Task: estimate the PBEsol result for the titanium niobium oxide TiNbO4 (No. 65) (with the lattice vectors of TiVO4).
Answer: mean nearest-neighbour (NN) spacing 1.909 Å and average Nb-site bond length (6 nearest neighbors) 1.970 Å

Task: estimate the PBE result for the potassium scandium tin oxide KScSn2O6 (No. 25) (biaxially strained by +1.5% in the (010) plane, cell otherwise fixed).
Answer: mean nearest-neighbour (NN) spacing 2.110 Å, smallest first-neighbour distance of tin 1.995 Å and longest Sn–X distance (X = first-shell neighbor) 2.144 Å

Q: What does PBE+D3(BJ) give for ordered VS0.5Se1.5 (No. 156) (with the lattice vectors of Nb2SSe3)?
A: The mean nearest-neighbour (NN) spacing is 2.475 Å and the average V-site bond length (6 nearest neighbors) is 2.487 Å.

Q: What does PBE give for a sheet of HfTiS4 (+3% biaxial strain in its plane)?
A: The mean nearest-neighbour (NN) spacing is 2.493 Å, the out-of-plane distance between the outermost atoms is 2.808 Å, the smallest first-neighbour distance of hafnium is 2.560 Å and the longest Hf–X distance (X = first-shell neighbor) is 2.565 Å.

Task: estimate the PBE result for the calcium zirconium titanium oxide Ca2ZrTiO6 (No. 38) (with the lattice vectors of Pb2ZrTiO6).
Answer: mean nearest-neighbour (NN) spacing 2.016 Å and average Ca-site bond length (8 nearest neighbors) 2.683 Å

Q: What does PBEsol give for ordered Sn0.5Ge0.5N (No. 46) (biaxially strained by +1.5% in the (001) plane, cell otherwise fixed)?
A: The mean nearest-neighbour (NN) spacing is 1.970 Å, the smallest first-neighbour distance of tin is 2.261 Å and the longest Sn–X distance (X = first-shell neighbor) is 2.270 Å.

Q: What does PBE give for a sheet of CoBr2 (remark: not the ground state; doubtful)?
A: The mean nearest-neighbour (NN) spacing is 2.424 Å, the out-of-plane distance between the outermost atoms is 2.707 Å, the a is 3.690 Å, the b is 6.179 Å and the average Co-site bond length (4 nearest neighbors) is 2.477 Å.

Task: estimate the PBEsol result for the hafnium vanadium nitride HfV2N3 (No. 164) (with the lattice vectors of HfZr2N3).
Answer: mean nearest-neighbour (NN) spacing 2.160 Å and average V-site bond length (6 nearest neighbors) 2.303 Å

Task: estimate the PBE result for CaSi (Cmcm) (on the lattice of SrSi).
Answer: mean nearest-neighbour (NN) spacing 2.885 Å and average Ca-site bond length (15 nearest neighbors) 3.657 Å

Q: What does PBEsol give for the ruthenium nickel silicide Ru2NiSi6 (No. 71) (with the lattice vectors of Co2NiSi6)?
A: The mean nearest-neighbour (NN) spacing is 2.255 Å and the average Ru-site bond length (8 nearest neighbors) is 2.346 Å.

Task: estimate the PBEsol result for ordered Si0.5Ge0.5 (No. 164) (biaxially strained by +2.4% in the (0001) plane, cell otherwise fixed).
Answer: mean nearest-neighbour (NN) spacing 2.420 Å, smallest first-neighbour distance of germanium 2.447 Å and longest Ge–X distance (X = first-shell neighbor) 2.487 Å

Task: estimate the PBEsol result for Cu2GaAlTe4 (I-4) (+1% biaxial strain in the (001) plane, other dimensions held).
Answer: mean nearest-neighbour (NN) spacing 2.588 Å, smallest first-neighbour distance of tellurium 2.565 Å and longest Te–X distance (X = first-shell neighbor) 2.660 Å

Q: What does PBE give for the magnesium zinc oxide MgZn2O3 (No. 44) (biaxially strained by +3% in the (001) plane, cell otherwise fixed)?
A: The mean nearest-neighbour (NN) spacing is 2.031 Å, the smallest first-neighbour distance of magnesium is 2.023 Å and the longest Mg–X distance (X = first-shell neighbor) is 2.030 Å.

Task: estimate the PBEsol result for Nb2NPO (No. 10) (with the lattice vectors of V2NPO).
Answer: mean nearest-neighbour (NN) spacing 2.040 Å and average Nb-site bond length (4 nearest neighbors) 1.973 Å

Q: What does PBE give for a sheet of ScSbSeTe2 (-0.5% uniaxial strain along a shortest lattice vector)?
A: The mean nearest-neighbour (NN) spacing is 2.905 Å, the out-of-plane distance between the outermost atoms is 6.907 Å, the smallest first-neighbour distance of antimony is 2.962 Å, the longest Sb–X distance (X = first-shell neighbor) is 3.071 Å and the in-plane lateral strain is 0.119 %.

Q: What does PBEsol give for a 2D sheet of niobium sulfide NbS2 (+1.5% equibiaxial in-plane strain)?
A: The mean nearest-neighbour (NN) spacing is 2.470 Å, the out-of-plane distance between the outermost atoms is 3.039 Å, the smallest first-neighbour distance of niobium is 2.470 Å and the longest Nb–X distance (X = first-shell neighbor) is 2.470 Å.